Crystal; Symmetry; System; Functional; Remark; Result
Co3CuAu5In6; Cm; close pair; DFT-HSE06; doubtful: it includes the strain energy of another functional's geometry; interaction energy of the pair (negative for attraction) -0.598 eV
Rh2Si2Sm; Fmmm, #69; -; DFT-HSE06; doubtful; calculated band gap 0.00 eV
chalcopyrite magnesium silicon arsenide; I-42d, #122; Sb_{Mg}, substitution level 1/16; DFT-r2SCAN; -; "lattice constant a 5.973 Å; lattice constant c 10.56 Å; mean distance from the doped site to its 4 nearest neighbours 2.796 Å; change in volume per atom 0.726 %"
CoRh (110) surface; P4mm, #99; 7.4 Å thick film; DFT-HSE06; -; net moment 1.68 μB per atom
In5Ti2Zr; I4/mmm, #139; neutral V_{In} (next to 6 In, 4 Ti and 2 Zr), supercell size: 32 atoms; DFT-PBEsol; -; density of states within about 0.4 eV of the Fermi level 0.666 states/eV per atom
In2GaTe2Se; I4mm; neutral Te vacancy (next to 1 Ga and 5 In), 30-atom cell; SCAN; -; density of states within about 0.4 eV of the Fermi level 0.318 states/eV per atom
GaMoO4; I41md, #109; -; DFT-PBEsol; without LO-TO splitting; top optical phonon 722 cm⁻¹
MgSnTi2; P4/mmm, #123; Au_{Mg}, substitution level 1/8; r2SCAN+rVV10; -; substitution energy -0.71 eV